First-principles data

1. CrNi9Zn2 [P4/mmm, no. 123]: r²SCAN EFG tensor eigenvalue Vzz for Cr 0.54 ×10²¹ V/m², Cr quadrupolar asymmetry parameter ηQ 0.00, absolute value of eQV_zz/h at the chromium nucleus 1.96 MHz, max. NQR freq. (Cr) 0.979 MHz, EFG tensor eigenvalue Vzz for Zn 0.16 ×10²¹ V/m², Zn quadrupolar asymmetry parameter ηQ 0.00
2. LaRu2GeC [Cmcm, no. 63]: r²SCAN ρ × λ (worst axis) 27.3 ×10⁻¹⁶ Ω m²